Simulation summary

| Crystal | Space group | Functional | Result |
|---|---|---|---|
| Yb₂RuB₆ | Pbam, no. 55 | r2SCAN | mean net atomic charge of Yb from Bader analysis 1.57 e; mean net atomic charge of Ru from Bader analysis 0.02 e; mean net atomic charge of B from Bader analysis -0.53 e |
| NiIrCu | Cmcm, no. 63 | r2SCAN | mean net atomic charge of Ni from Bader analysis 0.18 e; mean net atomic charge of Ir from Bader analysis -0.31 e; mean net atomic charge of Cu from Bader analysis 0.13 e |
| CaLaGaGe | Amm2, no. 38 | r2SCAN | mean net atomic charge of Ca from Bader analysis 1.34 e; mean net atomic charge of La from Bader analysis 1.31 e; mean net atomic charge of Ga from Bader analysis -1.13 e; mean net atomic charge of Ge from Bader analysis -1.52 e |
| PbPdUO₆ | P-31c, no. 163 | r2SCAN | mean net atomic charge of Pb from Bader analysis 1.55 e; mean net atomic charge of Pd from Bader analysis 1.48 e; mean net atomic charge of U from Bader analysis 2.95 e; mean net atomic charge of O from Bader analysis -1.00 e |
| SrC2O2N2 | R3c | r2SCAN | mean net atomic charge of Sr from Bader analysis 1.69 e; mean net atomic charge of C from Bader analysis 1.85 e; mean net atomic charge of O from Bader analysis -1.34 e; mean net atomic charge of N from Bader analysis -1.36 e |
| K₂BaBe₂H₈ | R-3m, no. 166 | r2SCAN | mean net atomic charge of K from Bader analysis 0.81 e; mean net atomic charge of Ba from Bader analysis 1.53 e; mean net atomic charge of Be from Bader analysis 1.62 e; mean net atomic charge of H from Bader analysis -0.80 e |
| PbOs(PO₄)₂ | C2/m, no. 12 | r2SCAN | mean net atomic charge of Pb from Bader analysis 1.59 e; mean net atomic charge of Os from Bader analysis 2.19 e; mean net atomic charge of P from Bader analysis 3.87 e; mean net atomic charge of O from Bader analysis -1.44 e |
| C₂₁H₁₅FO₂ | P2₁, no. 4 | r2SCAN+rVV10 | mean net atomic charge of C from Bader analysis 0.10 e; mean net atomic charge of H from Bader analysis 0.07 e; mean net atomic charge of O from Bader analysis -1.16 e; mean net atomic charge of F from Bader analysis -0.70 e |
| Nb12WAl3 | Pmmm | r2SCAN | mean net atomic charge of Nb from Bader analysis 0.18 e; mean net atomic charge of W from Bader analysis -1.26 e; mean net atomic charge of Al from Bader analysis -0.31 e |
| SrRh₂B₂N | I4/mmm, no. 139 | r2SCAN | mean net atomic charge of Sr from Bader analysis 1.45 e; mean net atomic charge of Rh from Bader analysis -0.45 e; mean net atomic charge of B from Bader analysis 0.82 e; mean net atomic charge of N from Bader analysis -2.20 e |
| Ba2MnIr3O12 | R-3m | r2SCAN | mean net atomic charge of Ba from Bader analysis 1.69 e; mean net atomic charge of Mn from Bader analysis 2.02 e; mean net atomic charge of Ir from Bader analysis 2.16 e; mean net atomic charge of O from Bader analysis -0.99 e |
| Sr₂PdZrO₆ | P2₁/c, no. 14 | r2SCAN | mean net atomic charge of Sr from Bader analysis 1.63 e; mean net atomic charge of Pd from Bader analysis 1.55 e; mean net atomic charge of Zr from Bader analysis 2.60 e; mean net atomic charge of O from Bader analysis -1.23 e |
| SrPd2Ag2Al | Cmmm | r2SCAN | mean net atomic charge of Sr from Bader analysis 1.42 e; mean net atomic charge of Pd from Bader analysis -0.86 e; mean net atomic charge of Ag from Bader analysis -0.54 e; mean net atomic charge of Al from Bader analysis 1.37 e |
| Cu3MnSe2S2 | C2 | r2SCAN | mean net atomic charge of Cu from Bader analysis 0.58 e; mean net atomic charge of Mn from Bader analysis 1.16 e; mean net atomic charge of Se from Bader analysis -0.63 e; mean net atomic charge of S from Bader analysis -0.82 e |
| WTe₄Cl | P-1, no. 2 | r2SCAN+rVV10 | mean net atomic charge of W from Bader analysis 0.83 e; mean net atomic charge of Te from Bader analysis -0.05 e; mean net atomic charge of Cl from Bader analysis -0.64 e |
| Ru2Sn3 | P-4c2 | r2SCAN | mean net atomic charge of Ru from Bader analysis -0.64 e; mean net atomic charge of Sn from Bader analysis 0.42 e |